Computed values

Fe3MnB [Pbcm] was studied in r²SCAN, where its theoretical band gap equals 0.00 eV.
Within r²SCAN, Al6Pt5Lu3 [R-3m] is found to have a theoretical band gap of 0.00 eV.
Within HSE06, SnGe2Br4 [P-3m1] is found to have a theoretical band gap of 0.69 eV.
MgBeS2O8 [P-4] was studied in HSE06, where its theoretical band gap equals 8.02 eV.
Within DD-RSH-CAM, KBe2H5 [C2] is found to have a theoretical band gap of 7.91 eV.
Within HSE06, SrLiSF [P4/nmm] is found to have a theoretical band gap of 4.68 eV.
Bi2Ca3I6 [R-3m] was studied in HSE06, where its theoretical band gap equals 1.13 eV.
Within r²SCAN, Fe3LaN4 [I-42m] is found to have a theoretical band gap of 0.00 eV.
PdSeS [Cc] was studied in HSE06, where its theoretical band gap equals 1.68 eV. Experiment gives PdSeS (PdS2 type) a band gap of 0.65 eV.
Within r2SCAN+rVV10, TaAgCl7 [P-1] is found to have a theoretical band gap of 2.25 eV.
Ba2Pt [R-3m] (no spin) was studied in HSE06, where its theoretical band gap equals 0.00 eV.
SnMgCs2 [Cmcm] was studied in HSE06, where its theoretical band gap equals 0.13 eV.